First-principles data

formula & space group & system & functional & remark & result \\
\hline
Ag5Cu2 & I4/mmm & - & PBEsol & - & lowest ω$_{opt}$(Γ) (< 0 if imaginary) 58.86 cm⁻¹ \\
Cr4Mo3 & C2/m & - & M06-SX & - & theoretical bandgap 0.00 eV \\
Au$_{3}$Ge & No. 59 & - & PBEsol & - & N(E) within ~0.4 eV of E$_{F}$ 0.274 states/eV per atom \\
In3P2Sb & I4/mmm & at 3 GPa & vdW-DF2 & - & volume 26.1 Å^3/atom \\
MgZn5Se2Te4 & P3m1 & +1.5% uniaxial strain along [1-100] & PET-OMat-S (machine-learned potential) & - & ΔE vs. the undeformed cell 1.107 meV/atom; uniaxial stress (+ tensile, − compressive) 0.824 GPa \\
VCuRb$_{2}$Cl$_{6}$ & No. 164 & - & r2SCAN & doubtful & net magnetic moment μ 0.20 μB per atom \\
Ru4Co3 & I4/mmm & - & PBEsol & - & N(E) within ~0.2 eV of E$_{F}$ 1.263 states/eV per atom; spin polarization P close to the Fermi level -7.10 %; largest local spin magnetic moment μ$_{spin}$ 1.256 μB \\
TaZrTiSe$_{6}$ & No. 156 & biaxial ε$_{∥}$ = -3%, (0001) plane & LDA & - & N(E) within ~0.2 eV of E$_{F}$ 0.405 states/eV per atom \\